Calculated properties

* CsBiHgBr6 (P312): r²SCAN+rVV10 occupied Hg 5d band center relative to the valence band maximum -5.26 eV, 4p-projected electron count per Br site in the occupied bands 5.5, occupied Br 4p band center relative to the valence band maximum -1.20 eV
* Fe3Pt5 (Ibam): r2SCAN net magnetization 1.48 μ_B/atom